First-principles data

Formula & Symmetry & Theory & Result \\
\hline
hexagonal BaAg$_{4}$Al & P$\bar{6}$m2 & r2SCAN & V$_{zz}$ at the Ba nucleus 11.9 ×10²¹ V/m²; (V$_{xx}$ − V$_{yy}$)/V$_{zz}$ at the Ba site 0.00; Ba quadrupolar coupling constant C$_{Q}$ (absolute value) 67.7 MHz; highest Ba NQR frequency 33.8 MHz; V$_{zz}$ at the Al nucleus -0.83 ×10²¹ V/m²; (V$_{xx}$ − V$_{yy}$)/V$_{zz}$ at the Al site 0.00 \\
tetragonal Ca$_{2}$Rh$_{3}$ZnGa$_{4}$ & P$\bar{4}$m2 & r2SCAN & real dielectric function ε$_{1}$(633 nm) -9.8; absorptive part ε$_{2}$ of the complex permittivity for 633 nm light 11 \\
Rb2YTe3O12 & R-3m & r2SCAN & V$_{zz}$ at the Rb nucleus -1.09 ×10²¹ V/m²; (V$_{xx}$ − V$_{yy}$)/V$_{zz}$ at the Rb site 0.00; Rb quadrupolar coupling constant C$_{Q}$ (absolute value) 3.50 MHz; highest Rb NQR frequency 1.75 MHz; V$_{zz}$ at the Y nucleus -1.83 ×10²¹ V/m²; (V$_{xx}$ − V$_{yy}$)/V$_{zz}$ at the Y site 0.00 \\
Cs2Br5Cl12 & C2/m & r²SCAN+rVV10 & average volume per atom 31 Å^3/atom \\